Computed values

Task: estimate the r2SCAN+rVV10 result for the etch step (*Ge)(*GeH)2GeH + NF2(g) → (*Ge)(*GeH)2Ge• + NHF2(g) (NF2• taking H) on H-terminated Ge(110) (one H per surface Ge atom) (1.36 nm² cell).
Answer: N-H distance at the transition state (a bond that the reaction forms) 1.48 Å, Ge-H distance at the transition state (a bond that the reaction breaks) 1.67 Å and lower bound on the transition state's imaginary frequency 916 cm-1